Task: estimate the TASK result for CdHgMn2Te4 [P3m1] (remark: not the ground state).
Answer: net magnetization 1.25 Bohr magnetons per atom

Task: estimate the PBEsol result for Co₂Pt [Cmcm, No. 63].
Answer: net magnetization 1.28 Bohr magnetons per atom